Calculated properties

With DFT-r2SCAN, we obtain for F substituting for C in 4H-carborundum (4H polytype, hexagonal (h) C site, neutral, 1 unpaired electron, F relaxed off the site) (remark: rough, as a distortion around the defect is nearly unstable) a stretching force constant between F and Si (the nearest Si among the neighbors of F and of its starting site) of 15.6 eV/Å², a stretching force constant between F and Si (the 2nd nearest Si among the neighbors of F and of its starting site) of -1.4 eV/Å² and a stretching force constant between F and Si (the 3rd to 4th nearest Si among the neighbors of F and of its starting site) of 1.6 eV/Å².